DFT results

zinc-blende AlAs (space group F-43m) was studied in Boltzmann equation in r2SCAN, where its Wigner coherence term as a fraction of the total lattice thermal conductivity at room temperature (r2SCAN, Boltzmann transport) equals 0.00 %, its ratio of maximum to minimum directional lattice thermal conductivity at room temperature from the Boltzmann transport equation with the r2SCAN functional equals 1.00, its worst-direction phonon thermal conductivity kph at room temperature (Boltzmann transport, r2SCAN) equals 101.92 W/(m K), its mean phonon Γ/ω at room temperature (r2SCAN BTE) equals 0.30 % and its avg. lattice thermal conductivity (LTC) at room temperature with the r2SCAN meta-GGA equals 102.0 W/(m K). Measurements on it find a thermal conductivity of 0.8 W/(cm K), or 80 W/(m K) (zincblende).
Within Boltzmann equation in r2SCAN, Cu2MgSiTe4 (space group I-42m) is found to have a Wigner coherence term as a fraction of the total lattice thermal conductivity at room temperature (r2SCAN, Boltzmann transport) of 1.00 %, a ratio of maximum to minimum directional lattice thermal conductivity at room temperature from the Boltzmann transport equation with the r2SCAN functional of 1.26, a worst-direction phonon thermal conductivity kph at room temperature (Boltzmann transport, r2SCAN) of 5.26 W/(m K), a mean phonon Γ/ω at room temperature (r2SCAN BTE) of 1.20 % and a directionally averaged lattice thermal conductivity κL at room temperature from the r2SCAN phonon BTE of 6.16 W/(m K).
Within Boltzmann equation in r2SCAN+rVV10, Ga2BiP (space group I-42d) is found to have a Wigner coherence term as a fraction of the total lattice thermal conductivity at room temperature (r2SCAN, Boltzmann transport) of 0.62 %, a r2SCAN+rVV10 anisotropy ratio (max/min) of the lattice thermal conductivity at room temperature of 1.22, a smallest principal value of the lattice thermal conductivity tensor at room temperature from r²SCAN with van der Waals interactions of 10.78 W/(m K), a mean phonon Γ/ω (r2SCAN+vdW, 300 K) of 0.5 % and a directionally averaged lattice thermal conductivity κL at room temperature from the r2SCAN phonon BTE of 12.32 W/(m K).
Li2HgSnTe4 (space group I-42m) was studied in Boltzmann equation in r2SCAN+rVV10, where its Wigner coherence term as a fraction of the total lattice thermal conductivity at room temperature (r2SCAN, Boltzmann transport) equals 4.18 %, its ratio of maximum to minimum directional lattice thermal conductivity at room temperature from the Boltzmann transport equation with the r2SCAN functional equals 1.65, its worst-direction phonon thermal conductivity kph at room temperature (Boltzmann transport, r2SCAN) equals 0.98 W/(m K), its mean phonon Γ/ω at room temperature (r2SCAN BTE) equals 3.44 % and its directionally averaged lattice thermal conductivity κL at room temperature from the r2SCAN phonon BTE equals 1.41 W/(m K).
Within Boltzmann equation in r2SCAN+rVV10, HgCdPCl (space group Pmma) is found to have a Wigner coherence term as a fraction of the total lattice thermal conductivity at room temperature (r2SCAN, Boltzmann transport) of 6.18 %, a ratio of maximum to minimum directional lattice thermal conductivity at room temperature from the Boltzmann transport equation with the r2SCAN functional of 2.93, a worst-direction phonon thermal conductivity kph at room temperature (Boltzmann transport, r2SCAN) of 0.74 W/(m K), a mean phonon Γ/ω at room temperature (r2SCAN BTE) of 3.30 % and an average κ_lat (r2SCAN+vdW, 300 K) of 1.65 W/(m K).
Within Boltzmann equation in r2SCAN, orthorhombic perovskite calcium zirconium trioxide is found to have a Wigner coherence term as a fraction of the total lattice thermal conductivity at room temperature (r2SCAN, Boltzmann transport) of 15.44 %, a ratio of maximum to minimum directional lattice thermal conductivity at room temperature from the Boltzmann transport equation with the r2SCAN functional of 1.17, a lowest directional κL at room temperature (r2SCAN) of 3.96 W/(m K), a mean phonon Γ/ω at room temperature (r2SCAN BTE) of 2.85 % and a directionally averaged lattice thermal conductivity κL at room temperature from the r2SCAN phonon BTE of 4.34 W/(m K). In experiments on it, the thermal conductivity is 4.6 W/(m K) (commercial dielectric ceramic grade).
Ag2BeSiTe4 (space group I-4) was studied in Boltzmann equation in r2SCAN+rVV10, where its Wigner coherence term as a fraction of the total lattice thermal conductivity at room temperature (r2SCAN, Boltzmann transport) equals 6.00 %, its ratio of maximum to minimum directional lattice thermal conductivity at room temperature from the Boltzmann transport equation with the r2SCAN functional equals 1.19, its worst-direction phonon thermal conductivity kph at room temperature (Boltzmann transport, r2SCAN) equals 1.31 W/(m K), its mean phonon Γ/ω at room temperature (r2SCAN BTE) equals 2.70 % and its average κ_lat (r2SCAN+vdW, 300 K) equals 1.48 W/(m K).
Hf3SnO8 (space group P2) was studied in Boltzmann equation in r2SCAN, where its Wigner coherence term as a fraction of the total lattice thermal conductivity at room temperature (r2SCAN, Boltzmann transport) equals 3.00 %, its lattice thermal conductivity anisotropy κ_max/κ_min at room temperature (r2SCAN) equals 1.55, its lowest directional κL at room temperature (r2SCAN) equals 8.48 W/(m K), its mode-averaged phonon linewidth normalized by frequency at room temperature with the r2SCAN meta-GGA equals 1.3 % and its directionally averaged lattice thermal conductivity κL at room temperature from the r2SCAN phonon BTE equals 11.41 W/(m K).
delafossite AgScO2 (space group R-3m) was studied in Boltzmann equation in r2SCAN, where its Wigner coherence term as a fraction of the total lattice thermal conductivity at room temperature (r2SCAN, Boltzmann transport) equals 0.75 %, its ratio of maximum to minimum directional lattice thermal conductivity at room temperature from the Boltzmann transport equation with the r2SCAN functional equals 1.39, its worst-direction phonon thermal conductivity kph at room temperature (Boltzmann transport, r2SCAN) equals 21.11 W/(m K), its mean phonon Γ/ω at room temperature (r2SCAN BTE) equals 3.47 % and its avg. lattice thermal conductivity (LTC) at room temperature with the r2SCAN meta-GGA equals 23.9 W/(m K).
Within Boltzmann equation in r2SCAN+rVV10, MgZn3O4 (space group Cm) is found to have a Wigner coherence term as a fraction of the total lattice thermal conductivity at room temperature (r2SCAN, Boltzmann transport) of 1.00 %, a ratio of maximum to minimum directional lattice thermal conductivity at room temperature from the Boltzmann transport equation with the r2SCAN functional of 1.23, a worst-direction phonon thermal conductivity kph at room temperature (Boltzmann transport, r2SCAN) of 25.61 W/(m K), a mean phonon Γ/ω at room temperature (r2SCAN BTE) of 0.90 % and an average κ_lat (r2SCAN+vdW, 300 K) of 27.9 W/(m K).
Within Boltzmann equation in r2SCAN, Zn2GeSiP4 (space group I-4) is found to have a Wigner coherence term as a fraction of the total lattice thermal conductivity at room temperature (r2SCAN, Boltzmann transport) of 0.29 %, a ratio of maximum to minimum directional lattice thermal conductivity at room temperature from the Boltzmann transport equation with the r2SCAN functional of 1.03, a worst-direction phonon thermal conductivity kph at room temperature (Boltzmann transport, r2SCAN) of 30.01 W/(m K), a mean phonon Γ/ω at room temperature (r2SCAN BTE) of 0.75 % and an avg. lattice thermal conductivity (LTC) at room temperature with the r2SCAN meta-GGA of 30.7 W/(m K).
Sn2MoO6 (space group P4_2/mnm) was studied in Boltzmann equation in r2SCAN, where its Wigner coherence term as a fraction of the total lattice thermal conductivity at room temperature (r2SCAN, Boltzmann transport) equals 3.64 % and its mode-averaged phonon linewidth normalized by frequency at room temperature with the r2SCAN meta-GGA equals 1.3 %.
KAs (space group P2_12_12_1) was studied in Boltzmann equation in r2SCAN, where its Wigner coherence term as a fraction of the total lattice thermal conductivity at room temperature (r2SCAN, Boltzmann transport) equals 19.86 %, its ratio of maximum to minimum directional lattice thermal conductivity at room temperature from the Boltzmann transport equation with the r2SCAN functional equals 1.79, its worst-direction phonon thermal conductivity kph at room temperature (Boltzmann transport, r2SCAN) equals 0.56 W/(m K), its mean phonon Γ/ω at room temperature (r2SCAN BTE) equals 3.70 % and its directionally averaged lattice thermal conductivity κL at room temperature from the r2SCAN phonon BTE equals 0.73 W/(m K).
alpha-gallium sesquioxide was studied in Boltzmann equation in r2SCAN, where its Wigner coherence term as a fraction of the total lattice thermal conductivity at room temperature (r2SCAN, Boltzmann transport) equals 3.53 %, its ratio of maximum to minimum directional lattice thermal conductivity at room temperature from the Boltzmann transport equation with the r2SCAN functional equals 1.19, its worst-direction phonon thermal conductivity kph at room temperature (Boltzmann transport, r2SCAN) equals 14.13 W/(m K), its mean phonon Γ/ω at room temperature (r2SCAN BTE) equals 1.97 % and its avg. lattice thermal conductivity (LTC) at room temperature with the r2SCAN meta-GGA equals 15.0 W/(m K). As measured, Ga2O3 (β, C2/m) has a thermal conductivity of 0.2 W/(cm K).
Within Boltzmann equation in r2SCAN, brownmillerite Sr2In2O5 is found to have a Wigner coherence term as a fraction of the total lattice thermal conductivity at room temperature (r2SCAN, Boltzmann transport) of 18.57 %, a ratio of maximum to minimum directional lattice thermal conductivity at room temperature from the Boltzmann transport equation with the r2SCAN functional of 1.10, a worst-direction phonon thermal conductivity kph at room temperature (Boltzmann transport, r2SCAN) of 2.37 W/(m K), a mean phonon Γ/ω at room temperature (r2SCAN BTE) of 4.06 % and an avg. lattice thermal conductivity (LTC) at room temperature with the r2SCAN meta-GGA of 2.49 W/(m K).
Within Boltzmann equation in r2SCAN, SrCa3O4 (space group Pm-3m) is found to have a Wigner coherence term as a fraction of the total lattice thermal conductivity at room temperature (r2SCAN, Boltzmann transport) of 3.28 %, a ratio of maximum to minimum directional lattice thermal conductivity at room temperature from the Boltzmann transport equation with the r2SCAN functional of 1.00, a worst-direction phonon thermal conductivity kph at room temperature (Boltzmann transport, r2SCAN) of 10.97 W/(m K), a mode-averaged phonon linewidth normalized by frequency at room temperature with the r2SCAN meta-GGA of 2.9 % and a directionally averaged lattice thermal conductivity κL at room temperature from the r2SCAN phonon BTE of 10.97 W/(m K).
Within Boltzmann equation in r2SCAN, CuHg2AlTe4 (space group Pmn2_1) is found to have a Wigner coherence term as a fraction of the total lattice thermal conductivity at room temperature (r2SCAN, Boltzmann transport) of 7.04 %, a mean phonon Γ/ω at room temperature (r2SCAN BTE) of 4.31 %, a directionally averaged lattice thermal conductivity κL at room temperature from the r2SCAN phonon BTE of 1.15 W/(m K) and a r2SCAN orientationally averaged lattice thermal conductivity κ_lat for 20 nm grains at room temperature of 0.458 W/(m K).
magnesium germanium diphosphide (MgGeP2) (space group I-42d) was studied in Boltzmann equation in r2SCAN+rVV10, where its Wigner coherence term as a fraction of the total lattice thermal conductivity at room temperature (r2SCAN, Boltzmann transport) equals 0.95 %, its ratio of maximum to minimum directional lattice thermal conductivity at room temperature from the Boltzmann transport equation with the r2SCAN functional equals 1.15, its worst-direction phonon thermal conductivity kph at room temperature (Boltzmann transport, r2SCAN) equals 21.72 W/(m K), its mean phonon Γ/ω at room temperature (r2SCAN BTE) equals 0.70 %, its directionally averaged lattice thermal conductivity κL at room temperature from the r2SCAN phonon BTE equals 22.78 W/(m K) and its average lattice thermal conductivity at room temperature for a grain size of 50 nm (r2SCAN+rVV10) equals 7.2 W/(m K).
MgAl2GeN4 (space group I-42m) was studied in Boltzmann equation in r2SCAN, where its Wigner coherence term as a fraction of the total lattice thermal conductivity at room temperature (r2SCAN, Boltzmann transport) equals 0.18 %, its ratio of maximum to minimum directional lattice thermal conductivity at room temperature from the Boltzmann transport equation with the r2SCAN functional equals 1.04, its worst-direction phonon thermal conductivity kph at room temperature (Boltzmann transport, r2SCAN) equals 89.98 W/(m K), its mean phonon Γ/ω at room temperature (r2SCAN BTE) equals 0.25 % and its avg. lattice thermal conductivity (LTC) at room temperature with the r2SCAN meta-GGA equals 92.4 W/(m K).
SrMg2As2 (space group P-3m1) was studied in Boltzmann equation in r2SCAN, where its Wigner coherence term as a fraction of the total lattice thermal conductivity at room temperature (r2SCAN, Boltzmann transport) equals 0.85 %, its ratio of maximum to minimum directional lattice thermal conductivity at room temperature from the Boltzmann transport equation with the r2SCAN functional equals 1.09, its worst-direction phonon thermal conductivity kph at room temperature (Boltzmann transport, r2SCAN) equals 7.64 W/(m K), its mean phonon Γ/ω at room temperature (r2SCAN BTE) equals 0.92 %, its directionally averaged lattice thermal conductivity κL at room temperature from the r2SCAN phonon BTE equals 8.08 W/(m K) and its r2SCAN orientationally averaged lattice thermal conductivity κ_lat for 20 nm grains at room temperature equals 3 W/(m K).
Within Boltzmann equation in r2SCAN+rVV10, orthorhombic SiAs2 (space group Pbam) is found to have a Wigner coherence term as a fraction of the total lattice thermal conductivity at room temperature (r2SCAN, Boltzmann transport) of 0.37 %, a ratio of maximum to minimum directional lattice thermal conductivity at room temperature from the Boltzmann transport equation with the r2SCAN functional of 24.08, a worst-direction phonon thermal conductivity kph at room temperature (Boltzmann transport, r2SCAN) of 1.78 W/(m K), a mean phonon Γ/ω at room temperature (r2SCAN BTE) of 0.42 % and a directionally averaged lattice thermal conductivity κL at room temperature from the r2SCAN phonon BTE of 16.68 W/(m K).
Within Boltzmann equation in r2SCAN+rVV10, ZnInAsTe (space group R3m) is found to have a Wigner coherence term as a fraction of the total lattice thermal conductivity at room temperature (r2SCAN, Boltzmann transport) of 0.59 %, a ratio of maximum to minimum directional lattice thermal conductivity at room temperature from the Boltzmann transport equation with the r2SCAN functional of 1.24, a worst-direction phonon thermal conductivity kph at room temperature (Boltzmann transport, r2SCAN) of 10.56 W/(m K), a mean phonon Γ/ω at room temperature (r2SCAN BTE) of 1.57 % and an average κ_lat (r2SCAN+vdW, 300 K) of 12.28 W/(m K).
Within Boltzmann equation in r2SCAN, Zn2Ti3O8 (space group P4332) is found to have a Wigner coherence term as a fraction of the total lattice thermal conductivity at room temperature (r2SCAN, Boltzmann transport) of 7.49 %, a ratio of maximum to minimum directional lattice thermal conductivity at room temperature from the Boltzmann transport equation with the r2SCAN functional of 1.00, a worst-direction phonon thermal conductivity kph at room temperature (Boltzmann transport, r2SCAN) of 8.20 W/(m K), a mean phonon Γ/ω at room temperature (r2SCAN BTE) of 2.60 % and an avg. lattice thermal conductivity (LTC) at room temperature with the r2SCAN meta-GGA of 8.2 W/(m K).
Within Boltzmann equation in r2SCAN+rVV10, sodium aluminum dioxide (NaAlO2) (space group Pna2_1) is found to have a Wigner coherence term as a fraction of the total lattice thermal conductivity at room temperature (r2SCAN, Boltzmann transport) of 5.57 %, a ratio of maximum to minimum directional lattice thermal conductivity at room temperature from the Boltzmann transport equation with the r2SCAN functional of 1.47, a worst-direction phonon thermal conductivity kph at room temperature (Boltzmann transport, r2SCAN) of 7.75 W/(m K), a mean phonon Γ/ω at room temperature (r2SCAN BTE) of 1.70 % and an average κ_lat (r2SCAN+vdW, 300 K) of 9.4 W/(m K).